Q: What does ωB97X-V give for gaseous Ni(NH2NH)(dmap) (dmap: 1-dimethylamino-2-propoxide)?
A: The magnitude of the dipole moment is 3.07 D.

Q: What does ωB97X-D3(BJ) give for gaseous W(CH3)5(NH2)?
A: The magnitude of the dipole moment is 2.03 D.

Task: estimate the ωB97X-D3(BJ) result for gaseous Ru(CH2CHCH2)2(cod) (cod: 1,5-cyclooctadiene).
Answer: magnitude of the dipole moment 0.11 D

Task: estimate the rev-vdW-DF2 result for gaseous Gd(C13H28N3)3 (C13H28N3 has SMILES CC(C)N=C([N-]C(C)C)N(C(C)C)C(C)C) (from the crystal with space group P21/c, 4 formula units per primitive cell, hypothetical packing copied from the Ce analogue).
Answer: dipole moment magnitude 0.51 D and mean r(Gd–N) 2.407 Å

Task: estimate the ωB97X-D3(BJ) result for gaseous Hf(NHSiH2NHSiH2(cyclo[CHCHCHCHCH]))(N(CH3)2)3.
Answer: magnitude of the dipole moment 1.06 D

Q: What does ωB97X-D3(BJ) give for gaseous Ni((CH3)3CNH)(acac) (acac: acetylacetonate)?
A: The magnitude of the dipole moment is 1.19 D.